First-principles data

Within r2SCAN+rVV10, RbCrGeSe3 (P21/m) is found to have a magnetic moment of 0.50 μB/atom.
RbK2CaI5 (Immm) was studied in r2SCAN+rVV10, where its hole mass (along b) equals 0.48 m_e and its hole mass (along c) equals 13 m_e.
Within r2SCAN, inverse Heusler Fe2RuGe is found to have a wavelength (dip in reflectance) of 430 nm and a reflectance (dip in reflectance) of 44 %.
Tl3Ni2CoF9 (P-3m1) was studied in r2SCAN+U, where its formation energy equals -2.19 eV/atom.
Within r2SCAN+rVV10, Na2PbUTe4 (P2/m) is found to have a nearest neighbours (U–Te) of 3.03 Å, a nearest neighbours (Na–Te) of 3.17 Å and a nearest neighbours (Pb–Te) of 3.21 Å.
C8H8CuF6N4Sb (P-1) was studied in HSE06, where its theoretical least direct gap equals 2.95 eV, its theoretical band gap with spin-orbit coupling equals 2.91 eV and its theoretical least direct gap with spin-orbit coupling equals 2.91 eV.
Within r2SCAN, Ca2LaAu (Pnma) is found to have a magnetic moment of 0.04 μB/atom.
Within r2SCAN, TiNbSb (Pnma) is found to have an electrons per atom (filled shells, Sb 5p) of 3.6 and a band centre from the Fermi level (filled shells, Sb 5p) of -4.15 eV.
Within r2SCAN, Ti3Ir2Au (P4/mmm) is found to have a bulk modulus of 197 GPa.
AgCuSbS4 (Imma) was studied in r2SCAN, where its states at the Fermi level equals 0.11 per eV per atom.
CuGa3As2Se2 (P-4m2) was studied in r2SCAN, where its shear modulus equals 38.6 GPa, its Young's modulus equals 97.9 GPa, its Poisson ratio equals 0.27, its density equals 5.40 g/cm³, its hydrostatic bulk modulus equals 70.6 GPa and its universal anisotropy index equals 0.54.
Within r2SCAN, CaCu2Zn10 (Fmmm) is found to have an electrons per atom (filled shells, Cu 3d) of 9.8, a band centre from the Fermi level (filled shells, Cu 3d) of -3.40 eV, an electrons per atom (filled shells, Zn 3d) of 10 and a band centre from the Fermi level (filled shells, Zn 3d) of -7.67 eV.